Calculated properties

At the PET-OMat-S (machine-learned potential) level, Zn5In2S8 (I-4m2, No. 119) shows a B0 of 51 GPa. At the r2SCAN level, ZnZr3 (Pmmn) shows a ΔEf of -0.1 eV/atom.